Simulation summary

At the r2SCAN+rVV10 level, non-crystalline GeTeSeS (atomic ratio Ge:Te:Se:S = 18:27:29:26) (remark: a learned potential made the glass) shows a mean Born charge (Ge) of 2.66 e, a mean Born charge (S) of -1.45 e, a mean Born charge (Se) of -0.87 e and a mean Born charge (Te) of 0.57 e.
At the r2SCAN+rVV10 level, non-crystalline GeAsSe (atomic ratio Ge:As:Se = 32:13:55) (remark: a learned potential made the glass) shows a mean Born charge (As) of 0.75 e, a mean Born charge (Ge) of 2.21 e and a mean Born charge (Se) of -1.41 e.